Computed values

Crystal & System & Theory & Single-atom (Einstein) wavenumber (stiffest axis, with all other atoms held) [cm-1] & Single-atom (Einstein) wavenumber (middle axis, with all other atoms held) [cm-1] & Single-atom (Einstein) wavenumber (softest axis, with all other atoms held) [cm-1] \\
\hline
ferroelectric orthorhombic hafnium oxide & fluorine–hydrogen defect pair (F(O)–H(i)), charge 0, at a 3-fold site of O, C1 symmetry, atom: the defect's F, with 1 H, 4 Hf and 5 O as neighbours & r²SCAN & 467 & 321 & 286 \\